[RPBE//rev-vdW-DF2] the reaction MoOCl4* → MoOCl3* + Cl* on Mo(111) (remark: it probably has a faster way to split; no saddle, as the path falls straight to the products; a reactant or product has no intact minimum; further bonds break past the saddle): apparent barrier along the proposed path, referenced to the gas-phase reactant = -4.68 eV
[optB88-vdW//rev-vdW-DF2] O2* → 2 O* on acac-precovered Ru(0001) (2.5 acac/nm²), 1.59 nm² cell, acac: acetylacetonate (remark: the same calculation in rev-vdW-DF2 missed its lab check on clean surfaces' barriers; the barrier may be far too high, as the top wasn't joined to the reactant; any barrier to entering the layer is left out; no saddle, as the path falls straight to the products): apparent barrier along the proposed path, referenced to the gas-phase reactant = -2.39 eV